amorphous InGaZnO4, Ga atom (bonded to 4 O; to 5 O without the defect; 2.09 Å from the defect) at an O vacancy holding two H (charge +2; as one H on metal and a hydroxyl; the missing O was bonded to 1 In and 2 Ga; nearest metals Ga at 1.9 Å, Ga at 2.1 Å, In at 2.3 Å, Zn at 2.9 Å and Zn at 3.1 Å) | HSE06 on r²SCAN geometries (remark: such values missed their lab check; a learned potential made the glass; includes a lasting rearrangement of the glass) | ⁷¹Ga quadrupolar coupling constant C_Q 20.5 MHz